AlAu₂Mg (P6₃/mmc, no. 194) by PET-OMat-S (machine-learned potential) → elastic stiffness constant C44 33.99 GPa, Voigt-Reuss-Hill Poisson ratio ν_VRH 0.325, polycrystalline longitudinal sound velocity 3.779 km/s, shear sound speed (polycrystalline) 1.926 km/s, θD from the mean sound velocity 243.8 K
Ga₂SiSe (I-42d, no. 122) by SevenNet-l3i5 (machine-learned potential) → elastic stiffness constant C44 20.00 GPa, Voigt-Reuss-Hill Poisson ratio ν_VRH 0.358, polycrystalline longitudinal sound velocity 4.564 km/s, shear sound speed (polycrystalline) 2.145 km/s, θD from the mean sound velocity 246.8 K
PtLaAs (I4₁md, no. 109) by SevenNet-0 (machine-learned potential) → elastic stiffness constant C44 18.75 GPa, Voigt-Reuss-Hill Poisson ratio ν_VRH 0.407, polycrystalline longitudinal sound velocity 3.704 km/s, shear sound speed (polycrystalline) 1.469 km/s, θD from the mean sound velocity 174.2 K
Cd₂CaSb₂ (P-3m1, no. 164) by PET-OMAD-S (machine-learned potential) → elastic stiffness constant C44 12.03 GPa, Voigt-Reuss-Hill Poisson ratio ν_VRH 0.316, polycrystalline longitudinal sound velocity 3.348 km/s, shear sound speed (polycrystalline) 1.735 km/s, θD from the mean sound velocity 190.8 K
Mo₂Ta₅ (I4/mmm, no. 139) by PET-OMAD-S (machine-learned potential) → elastic stiffness constant C44 39.29 GPa, Voigt-Reuss-Hill Poisson ratio ν_VRH 0.394, polycrystalline longitudinal sound velocity 4.070 km/s, shear sound speed (polycrystalline) 1.700 km/s, θD from the mean sound velocity 223.2 K
SrH2CdO2Cl2 (P3m1) by MACE-MPA-0 (machine-learned potential) → elastic stiffness constant C44 6.04 GPa, Voigt-Reuss-Hill Poisson ratio ν_VRH 0.346, polycrystalline longitudinal sound velocity 3.521 km/s, shear sound speed (polycrystalline) 1.707 km/s, θD from the mean sound velocity 218.1 K
Cd₇MgSSe₇ (P3m1, no. 156) by PET-OMAD-S+D3(BJ) (machine-learned potential) → elastic stiffness constant C44 10.90 GPa, Voigt-Reuss-Hill Poisson ratio ν_VRH 0.395, polycrystalline longitudinal sound velocity 3.656 km/s, shear sound speed (polycrystalline) 1.521 km/s, θD from the mean sound velocity 171.6 K
Ba3CaFe2O9 (P-3m1) by MACE-MPA-0 (machine-learned potential) (remark: not the ground state) → elastic stiffness constant C44 40.90 GPa, max. Γ phonon freq. (computed cell) 558.1 1/cm, Voigt-Reuss-Hill Poisson ratio ν_VRH 0.288, polycrystalline longitudinal sound velocity 5.163 km/s, shear sound speed (polycrystalline) 2.815 km/s, θD from the mean sound velocity 386.5 K
Zn₂Be₃S₃Se₂ (R3m, no. 160) by PET-OMat-S (machine-learned potential) → elastic stiffness constant C44 37.22 GPa, Voigt-Reuss-Hill Poisson ratio ν_VRH 0.260, polycrystalline longitudinal sound velocity 5.782 km/s, shear sound speed (polycrystalline) 3.292 km/s, θD from the mean sound velocity 415.9 K
Hg₂Li₂PSb (R3m, no. 160) by SevenNet-0 (machine-learned potential) (remark: doubtful: it relaxed to a cell whose proportions differ from the given one's by over 8%) → elastic stiffness constant C44 10.89 GPa, Voigt-Reuss-Hill Poisson ratio ν_VRH 0.374, polycrystalline longitudinal sound velocity 2.745 km/s, shear sound speed (polycrystalline) 1.233 km/s, θD from the mean sound velocity 146.0 K
Sr₂SiO₄ (I4/mmm, no. 139) by rigid-ion Morse (force field) → elastic stiffness constant C44 51.53 GPa, Voigt-Reuss-Hill Poisson ratio ν_VRH 0.320, polycrystalline longitudinal sound velocity 6.344 km/s, shear sound speed (polycrystalline) 3.267 km/s, θD from the mean sound velocity 469.4 K
ZnCAs2 (R-3m) by PET-MAD-S 1.6 (machine-learned potential) → elastic stiffness constant C44 9.14 GPa, Voigt-Reuss-Hill Poisson ratio ν_VRH 0.343, polycrystalline longitudinal sound velocity 3.837 km/s, shear sound speed (polycrystalline) 1.877 km/s, θD from the mean sound velocity 228.4 K
AgNiLa₂ (R3m, no. 160) by PET-OMat-S (machine-learned potential) → elastic stiffness constant C44 20.51 GPa, Voigt-Reuss-Hill Poisson ratio ν_VRH 0.389, polycrystalline longitudinal sound velocity 2.972 km/s, shear sound speed (polycrystalline) 1.267 km/s, θD from the mean sound velocity 140.4 K
YSi2NbO8 (I-4) by PET-OMat-S+D3(BJ) (machine-learned potential) → elastic stiffness constant C44 78.68 GPa, Voigt-Reuss-Hill Poisson ratio ν_VRH 0.303, polycrystalline longitudinal sound velocity 8.296 km/s, shear sound speed (polycrystalline) 4.409 km/s, θD from the mean sound velocity 678.8 K
Zr2Ta3Ir (R-3m) by MACE-MPA-0 (machine-learned potential) → elastic stiffness constant C44 60.24 GPa, Voigt-Reuss-Hill Poisson ratio ν_VRH 0.327, polycrystalline longitudinal sound velocity 4.268 km/s, shear sound speed (polycrystalline) 2.162 km/s, θD from the mean sound velocity 269.3 K
Cu₃PtHg₂ (P-3m1, no. 164) by PET-OMat-S (machine-learned potential) → elastic stiffness constant C44 19.08 GPa, Voigt-Reuss-Hill Poisson ratio ν_VRH 0.433, polycrystalline longitudinal sound velocity 3.232 km/s, shear sound speed (polycrystalline) 1.113 km/s, θD from the mean sound velocity 150.9 K